When BiSbIn₂O₆ (No. 146) is calculated with r2SCAN50 (remark: doubtful), the mixing energy relative to BiInO₃ and SbInO₃ in the R3c structure is 8.909 meV atom⁻¹.